aminated m-HfO₂(001) (3.8 μ-NH₂ nm⁻², 3.8 μ-OH nm⁻²), surface Hf atom (bonded to 5 O and N, and to F of the adsorbate; 1.1 Å below the adsorbate-free surface's top heavy atom; Hf-O 2.02 to 2.31 Å, Hf-N 2.23 Å, Hf-adsorbate F 2.01 Å) beside reacted ClF3 (split into ClF (with no bond to the surface) and 2 × F (on Hf)), coverage 0.95 per nm² by r²SCAN ΔSCF on r²SCAN+rVV10 geometries (remark: its lab check passed, but had no case like this; the surface is metastable, as it has a lower form; other products may be lower; less sure for a transition metal in a compound) → core-level Hf 4f7/2 binding-energy shift (relative to the substrate's own line) -0.12 eV, initial-state part of the Hf 4f7/2 shift (relative to the substrate's own line) -0.37 eV, final-state (screening) part of the Hf 4f7/2 shift (relative to the substrate's own line) 0.25 eV